r2SCAN meta-GGA run on rhombohedral Ta₂NbCo₉ [R3̄m] finished: 5d orbital population per Ta atom (occupied states) = 4.1, occupied Ta 5d band center relative to the Fermi level = -3.15 eV, 4d orbital population per Nb atom (occupied states) = 4.4, occupied Nb 4d band center relative to the Fermi level = -3.10 eV, 3d orbital population per Co atom (occupied states) = 7.9, occupied Co 3d band center relative to the Fermi level = -1.97 eV
r²SCAN+U run on orthorhombic AgNiPdO₄ [Imma] finished: 4d orbital population per Ag atom (occupied states) = 9.6, occupied Ag 4d band center relative to the Fermi level = -2.48 eV, 3d orbital population per Ni atom (occupied states) = 8.1, occupied Ni 3d band center relative to the Fermi level = -3.52 eV, 4d orbital population per Pd atom (occupied states) = 7.9, occupied Pd 4d band center relative to the Fermi level = -4.14 eV
r2SCAN meta-GGA run on rhombohedral Pr₂Rh₃Ge [R3̄m] finished: 5d orbital population per Pr atom (occupied states) = 2.2, occupied Pr 5d band center relative to the Fermi level = -2.73 eV, 4d orbital population per Rh atom (occupied states) = 8.4, occupied Rh 4d band center relative to the Fermi level = -2.51 eV, 4s orbital population per Ge atom (occupied states) = 1.3, occupied Ge 4s band center relative to the Fermi level = -9.50 eV
r2SCAN meta-GGA run on tetragonal AgBS₂O₈ [P4/ncc] finished: 4d orbital population per Ag atom (occupied states) = 10, centroid of the occupied Ag 4d PDOS (E_VBM = 0) = -0.39 eV, 2p orbital population per B atom (occupied states) = 1.1, centroid of the occupied B 2p PDOS (E_VBM = 0) = -8.39 eV, 3p orbital population per S atom (occupied states) = 1.3, centroid of the occupied S 3p PDOS (E_VBM = 0) = -7.04 eV
r2SCAN meta-GGA run on orthorhombic SrLuCuSeS₂ [Cmcm] finished: 5d orbital population per Lu atom (occupied states) = 2.0, 4f orbital population per Lu atom (occupied states) = 14, centroid of the occupied Lu 4f PDOS (E_VBM = 0) = -4.77 eV, 3d orbital population per Cu atom (occupied states) = 9.7, centroid of the occupied Cu 3d PDOS (E_VBM = 0) = -2.02 eV, 4p orbital population per Se atom (occupied states) = 5.0
r2SCAN meta-GGA run on tetragonal Ta₅Ir₄Au [P4/mmm] finished: 5d orbital population per Ta atom (occupied states) = 4.0, occupied Ta 5d band center relative to the Fermi level = -2.82 eV, 5d orbital population per Ir atom (occupied states) = 7.9, occupied Ir 5d band center relative to the Fermi level = -3.44 eV, 5d orbital population per Au atom (occupied states) = 9.5, occupied Au 5d band center relative to the Fermi level = -5.53 eV
r2SCAN meta-GGA run on Y2Ir5GeB2 [P4/mbm] finished: 4p orbital population per Ge atom (occupied states) = 2.9, occupied Ge 4p band center relative to the Fermi level = -4.54 eV, 2p orbital population per B atom (occupied states) = 2.5, occupied B 2p band center relative to the Fermi level = -4.98 eV
r2SCAN meta-GGA run on HfIrCu4 [F-43m] finished: 5d orbital population per Hf atom (occupied states) = 3.3, occupied Hf 5d band center relative to the Fermi level = -2.72 eV, 5d orbital population per Ir atom (occupied states) = 8.2, occupied Ir 5d band center relative to the Fermi level = -2.37 eV, 3d orbital population per Cu atom (occupied states) = 9.7, occupied Cu 3d band center relative to the Fermi level = -3.23 eV
r2SCAN meta-GGA run on rhombohedral Ba₃Pd₈Bi [R3m] finished: 6p orbital population per Bi atom (occupied states) = 3.3, occupied Bi 6p band center relative to the Fermi level = -3.11 eV
r²SCAN+rVV10 run on La3AsTe2 [C2/m] finished: 5d orbital population per La atom (occupied states) = 2.1, 4f orbital population per La atom (occupied states) = 0.2, occupied La 4f band center relative to the Fermi level = -2.21 eV, 4s orbital population per As atom (occupied states) = 1.5, occupied As 4s band center relative to the Fermi level = -10.69 eV, 4p orbital population per As atom (occupied states) = 3.7
r²SCAN+rVV10 run on Na2HfTe2S [C2/m] finished: 5d orbital population per Hf atom (occupied states) = 2.6, 5s orbital population per Te atom (occupied states) = 1.8, centroid of the occupied Te 5s PDOS (E_VBM = 0) = -10.52 eV, 5p orbital population per Te atom (occupied states) = 4.8, centroid of the occupied Te 5p PDOS (E_VBM = 0) = -1.99 eV, 3p orbital population per S atom (occupied states) = 4.8
r2SCAN meta-GGA run on orthorhombic BaPbP₂O₇ [Pnma] finished: 5p orbital population per Ba atom (occupied states) = 5.9, centroid of the occupied Ba 5p PDOS (E_VBM = 0) = -9.71 eV, 6s orbital population per Pb atom (occupied states) = 1.9, centroid of the occupied Pb 6s PDOS (E_VBM = 0) = -4.74 eV, 6p orbital population per Pb atom (occupied states) = 0.8, centroid of the occupied Pb 6p PDOS (E_VBM = 0) = -3.07 eV